Formula, Symmetry, Method, Bulk modulus B [GPa]
Nb3W2Mo2, "R-3m, rhombohedral", PET-OMAD-S (machine-learned potential), 221
In3AlGa2P5Bi, "Cm, monoclinic", PET-OMAD-S+D3(BJ) (machine-learned potential), 68
Hf4O, "Pm-3m, cubic", DFT-PBEsol, 149
ZnCN2, "R-3m, rhombohedral", rVV10, 112
NaCaP, "F-43m, cubic", PET-OMat-S (machine-learned potential), 37
CuAuAl2S4, "I-4, tetragonal", DFT-PBEsol, 88
Ti4MoCo3, "P4/mmm, tetragonal", PET-OMat-S (machine-learned potential), 161
YLuO3, "R32, rhombohedral", PET-OMat-S (machine-learned potential), 146